## ScAlCO in P-3m1, trigonal
r2SCAN+rVV10 results
ΔHf: -1.8 eV/atom

## aluminum hafnium telluride AlHfTe3 in R-3, rhombohedral, (01-15) surface
r2SCAN+rVV10 results
surface energy σ: 0.3 J m⁻²